First-principles data

Pb3HfZrTiO9 (P3m1) / PBE0 / calculated lowest direct band-gap energy E$_{dir}$ 4.888 eV
ordered CuGa$_{0.5}$Al$_{0.5}$O$_2$ (C2/m) / GW (G0W0 from PBE) / calculated lowest direct band-gap energy E$_{dir}$ 2.721 eV